Sr2TiSnO6 (space group P4/m), -1.5% biaxial strain in the (110) plane by DFT (PBE) => hole conductivity effective mass (directional harmonic mean) 1.134 m_0, strain energy 6.463 meV/atom, average of the two in-plane principal stresses (tension taken as positive) -5.195 GPa
tetragonal gallium(III) phosphate (space group I-4) by DFT (r2SCAN) (remark: doubtful) => hole conductivity effective mass (directional harmonic mean) 4.597 m_0
monoclinic GeSiN2O (space group Cc), under biaxial strain of -1.5% in the (010) plane by DFT (PBEsol) (remark: doubtful) => hole conductivity effective mass (directional harmonic mean) 2.165 m_0, strain energy 4.996 meV/atom
trigonal SnZnSeTe (space group P3m1) by DFT (PBEsol) => hole conductivity effective mass (directional harmonic mean) 0.316 m_0
GeSi2O6 (space group C222), +1% uniaxial strain along [001], other dimensions held by DFT-LDA (remark: doubtful) => hole conductivity effective mass (directional harmonic mean) 2.812 m_0
tetragonal ordered Hf0.5Ti0.5SiO4 (space group I-4m2), (001)-plane biaxial strain: +2.4%, cell clamped out of plane by DFT (PBE) => hole conductivity effective mass (directional harmonic mean) 2.231 m_0, average of the two in-plane principal stresses (tension taken as positive) 8.984 GPa
hexagonal gadolinium sesquioxide (space group P-3m1) by DFT (PBEsol) => hole conductivity effective mass (directional harmonic mean) 1.013 m_0, largest on-site spin moment 6.778 Bohr magnetons
hexagonal ordered Rb0.5Li0.5Se (space group P63/mmc) by DFT (PBEsol) (remark: doubtful) => hole conductivity effective mass (directional harmonic mean) 0.913 m_0
orthorhombic ordered Mg0.25Zn0.75O (space group Pmm2), (001)-plane biaxial strain: +1.5%, cell clamped out of plane by DFT (PBE) (remark: doubtful) => hole conductivity effective mass (directional harmonic mean) 0.580 m_0
HfZrTi2O8 (space group Pmmm), +2% biaxial strain in the (001) plane by DFT (r2SCAN) => hole conductivity effective mass (directional harmonic mean) 2.247 m_0, strain energy 16.16 meV/atom, average of the two in-plane principal stresses (tension taken as positive) 10.69 GPa
Sc3Y2Al3N8 (space group Cm), -0.8% biaxial strain in the (010) plane by DFT (PBE) => hole conductivity effective mass (directional harmonic mean) 1.436 m_0, strain energy 1.470 meV/atom, average of the two in-plane principal stresses (tension taken as positive) -2.524 GPa
trigonal ordered Ge0.5Si0.5O2 (space group P-3m1) by DFT (r2SCAN) (remark: doubtful) => hole conductivity effective mass (directional harmonic mean) 1.941 m_0
orthorhombic potassium tantalum niobium oxide (K3TaNb2O9) (space group Cmmm), [010] axis strained by +1%, remaining dimensions unchanged by DFT (PBEsol) (remark: doubtful) => hole conductivity effective mass (directional harmonic mean) 1.466 m_0
SiSbAsO7 (space group P63), +0.8% biaxial strain in the (11-20) plane by DFT (PBE) => hole conductivity effective mass (directional harmonic mean) 3.101 m_0, strain energy 0.617 meV/atom, average of the two in-plane principal stresses (tension taken as positive) 1.142 GPa
orthorhombic strontium hafnium oxide (space group Imma), under biaxial strain of +1.5% in the (001) plane by WC (remark: doubtful) => hole conductivity effective mass (directional harmonic mean) 2.117 m_0
tetragonal Ca4AsBiO (space group I4mm) by DFT-LDA => hole conductivity effective mass (directional harmonic mean) 0.258 m_0
alpha-PbO2-type titanium(IV) oxide, under biaxial strain of -0.75% in the (100) plane by DFT (PBE) => hole conductivity effective mass (directional harmonic mean) 2.120 m_0, strain energy 1.195 meV/atom, average of the two in-plane principal stresses (tension taken as positive) -2.194 GPa; vs experimental value: unstrained TiO2 (anatase, I41/amd): hole mass = 0.8 m_e (298 K)
hexagonal boron nitride (space group P63/mmc), under biaxial strain of +2.4% in the (0001) plane by DFT (r2SCAN) (remark: doubtful) => hole conductivity effective mass (directional harmonic mean) 1.299 m_0
triclinic Cd3Br4Cl2 (space group P-1), under biaxial strain of -3.6% in the (100) plane by r²SCAN+D3(BJ) (remark: doubtful) => hole conductivity effective mass (directional harmonic mean) 1.197 m_0
germanium(II) sulfide, 2D slab by DFT-LDA => hole conductivity effective mass (directional harmonic mean) 0.373 m_0
monoclinic ordered Ba0.5Sr0.5TiO3 (space group Cm), under +3% shear between [100] and [010] by WC (remark: doubtful) => hole conductivity effective mass (directional harmonic mean) 1.171 m_0
rhombohedral cesium lithium indium chloride (Cs2LiInCl6) (space group R-3m) by DFT (PBE) => hole conductivity effective mass (directional harmonic mean) 1.960 m_0
Sr2ZrTiO6 (space group I4/m), +1.5% biaxial strain in the (110) plane by DFT (PBEsol) (remark: doubtful) => hole conductivity effective mass (directional harmonic mean) 2.120 m_0
orthorhombic scandium lead niobium oxide (ScPb2NbO6) (space group Amm2) by DFT (PBE) => hole conductivity effective mass (directional harmonic mean) 0.632 m_0
tetragonal ordered LiTa0.5Nb0.5O3 (space group P4/m) by DFT (r2SCAN) => hole conductivity effective mass (directional harmonic mean) 1.753 m_0
rhombohedral ordered YIn0.5Ga0.5O3 (space group R3), at 12 gigapascals by LAK (remark: doubtful) => hole conductivity effective mass (directional harmonic mean) 2.548 m_0
cubic boron monoarsenide (space group F-43m), in the unit cell of BP by DFT-LDA => hole conductivity effective mass (directional harmonic mean) 0.232 m_0
rhombohedral ordered In0.75Al0.25P0.25As0.75 (space group R3m) by PBE+D3(BJ) => hole conductivity effective mass (directional harmonic mean) 0.087 m_0
hexagonal KCaCO3F (space group P-6m2), (0001)-plane biaxial strain: +2%, cell clamped out of plane by DFT (r2SCAN) (remark: doubtful) => hole conductivity effective mass (directional harmonic mean) 1.670 m_0
In2Al3As5 (space group R3m), +3% biaxial strain in the (0001) plane, other dimensions held by DFT-LDA => hole conductivity effective mass (directional harmonic mean) 0.079 m_0, strain energy 20.68 meV/atom, average of the two in-plane principal stresses (tension taken as positive) 4.359 GPa
CsBrF (space group I4/mmm) by rSCAN (remark: doubtful) => hole conductivity effective mass (directional harmonic mean) 2.774 m_0
orthorhombic Al2B2N3As (space group Pmm2), at 6 gigapascals by rVV10 => hole conductivity effective mass (directional harmonic mean) 0.343 m_0